Calculated properties

We ran r2SCAN meta-GGA on an unsupported Ø 0.63 nm nanowire with [110] axial orientation, made of tetragonal Ru$_{2}$Al$_{3}$ (I4/mmm) (Al$_{6}$Ru$_{4}$ per period, 10 atoms in total) (remark: magnetic here, unlike the bulk, perhaps spuriously) and found that its average bond length change upon relaxation from the ideal cut is -2.4 % and its maximum wire width measured from nucleus to nucleus is 5.7 Å.